First-principles data

crystal, space group, system, theory, remark, result
a-In-Zn-O (cation ratio In:Zn = 2:1), -, "O atom (bonded to 3 In and 1 Zn at 1.94 to 2.26 Å), melt-quench model no. 1, without defects", r2SCAN with semicore states, such values missed their lab check; a learned potential made the glass, ¹⁷O quadrupole coupling constant (C_Q) 2.69 MHz
Cu(111) (clean surface), -, "reaction Zr(NMe2)4 → C8H23N4Zr* + H* (by C-H scission; Zr(NMe2)4 = tetrakis(dimethylamido)zirconium) at a full inhibitor layer of acetic acid (bound by AcOH → C2H3O2* + ½ H2; 6.7 per nm²), less one molecule per cell,, 1.48 nm² periodic slab model", optB88-vdW//r2SCAN+rVV10, "not checked against measurements; the inhibitors move aside, over an unknown barrier", "reaction energy to the adsorbed products, relative to the separated reactants -1.28 eV"
oxygen vacancy near the a-Al2O3/a-SiO2 interface, -, "1.2 Å inside amorphous Al2O3 from interface 2, site with 2 bonds to Al, E_F set at E_V of amorphous Al2O3, exchange with O2 molecules", HSE06 hybrid DFT, one site in one model; not checked against measurements, E_f (q = +1) 3.39 eV; E_f (q = 0) 5.67 eV
In2O3 with an amorphous structure, -, "In atom (bonded to 6 O at 2.13 to 2.18 Å), melt-quench model no. 1, without defects", r2SCAN with semicore states, "such values missed their lab check, which had only other elements; a learned potential made the glass", ¹¹⁵In NQCC (C_Q) -119 MHz
N(CH3)2* dissociation to CH3NCH2* + H* on Ni-terminated δ-Ni2Si(100) (cell axes ordered b < a < c), -, -, optB88-vdW//rev-vdW-DF2, the same calculation in rev-vdW-DF2 missed its lab check, activation energy from the adsorbed reactant 0.85 eV
coherent epitaxial Au film on Ru(0001), -, 2 ML, r2SCAN+rVV10, -, "WF 5.36 eV; d_min between first-ML atoms and substrate Ru 2.89 Å; atoms-in-molecules (AIM) charge per atom of the first layer -0.09 e; size of the outermost atomic layer's Hirshfeld spin moment, per atom 0.00 Bohr magnetons; d-band centre of the outermost atomic layer, referenced to the Fermi energy -3.97 eV"
hcp ruthenium metal, -, "diffusion of the Al_Ru-V_Ru complex, path: the lowest for long-range travel", DFT (PBEsol), a rival form or path lies close; this method missed its lab check, "volume of migration, defined as +∂E_m/∂p 1.6 Å³; rate of change of the diffusion barrier with equibiaxial tensile strain in the (001) plane -84 meV/%; lower limit over orientations of the slope of hopping barrier versus tensile strain, uniaxial loading along [100] -68 meV/%; largest (most positive) strain coefficient of the migration energy among orientations, under uniaxial tension along [100] 29 meV/%"
the aqueous cleavage of the Si-N bond of Si(OH)3-NHBH2 (a cluster model of SiBN) by HF with H3O⁺, -, "3 further explicit waters, etchant at 1 mol/L, its parts already together, associative path", LC-ωPBE-D3(BJ)/SMD//B3LYP-D4, this method missed its lab check; ωB97M-V's Si-N barriers are far below those from measured etch rates, "free energy of activation ΔG_act (25 °C, max. rise from reactants or any prior minimum) 66.5 kJ mol⁻¹; decadic logarithm of the Eyring–Polanyi rate per bond in s⁻¹ at 25 °C with the pre-formed etchant complex at 1 mol dm⁻³ 1.1"
InIrLi2, "F-43m, #216", r2SCAN-relaxed structure, r2SCAN meta-GGA, -, average Fermi velocity 8.90 ×10⁵ m/s
clean TiN(100) surface, -, "reaction Ru(tmm)(CO)3 → Ru(tmm)(CO)2* + CO* (Ru(tmm)(CO)3 = tricarbonyl(trimethylenemethane)ruthenium) at a full inhibitor layer of 3-hexyne (bound by hexyne → C6H9* + ½ H2; 2.8 per nm²), 1.78 nm² surface unit cell, gas-phase pressure of 10 Pa", transition-state theory on r2SCAN+rVV10, "not checked against measurements; from a constrained structure, not a true saddle; its electronic state is in doubt; with estimated vibrations", "Arrhenius activation energy of the reaction from the adsorbed state at 250 °C 1.70 eV; log10 of the pre-exponential factor for the reaction from the adsorbed state in s⁻¹ at 250 °C 13.1; log10 of the rate constant from the adsorbed state in s⁻¹ at 250 °C -3.3; log10(k_rev/s⁻¹) at 250 °C 6.0; log₁₀ of the forward reaction rate per surface site (s⁻¹) at 250 °C, back reaction ignored -12.7"
Al(EtCp) adsorbed on Al/Co-terminated CoAl(110), -, -, r2SCAN+rVV10//rev-vdW-DF2, the same calculation in rev-vdW-DF2 missed its lab check; the slab's lower magnetic state isn't used, "E_ad (negative = bound) -3.70 eV; formation energy relative to Al(s), CH4(g) and H2(g) 5.34 eV"
clean Ge(100)-p(2×2) with buckled dimers, -, "O atom (bonded to H and C) of intact adsorbed acetic acid, adsorbed at an areal density of 0.78/nm²", r2SCAN on r2SCAN+rVV10 geometries, "less sure, as electrons probably drifted into a level that the hole pulls down", q_Bader(O) with the core hole (hole charge included) -0.77 e; extra electrons in the adsorbate's Bader volumes with the core hole relative to the ground state (overestimate of charge transfer) 0.41